{"compound": "NiAl intermetallic", "space_group": "Pm-3m, #221", "system": "uniaxial deformation normal to the (110) planes, Poisson effect suppressed", "method": "r²SCAN", "length of the most stretched Ni–Al bond at 0% tensile strain [Å]": 2.477, "length of the most stretched Ni–Al bond at 1.2% tensile strain [Å]": 2.497, "length of the most stretched Ni–Al bond at 3% tensile strain [Å]": 2.527, "length of the most stretched Ni–Al bond at 6% tensile strain [Å]": 2.577, "length of the most stretched Ni–Al bond at 9% tensile strain [Å]": 2.628}
{"compound": "rhombohedral LaAlO3", "system": "Ti on the Al site (Ti_Al)", "method": "HSE06", "remark": "a charge may not be stable; this method missed its lab check", "lowest stable charge state [e]": -1}